Computed values

Ga5AlP4As2 (Pm), Sb substituting for P (site 1 of 4), 1 in 8
functional: LDA
calculated widest band gap in the vicinity of the Fermi level: 0.746 eV
calculated E_gap (HOMO-LUMO): 0.746 eV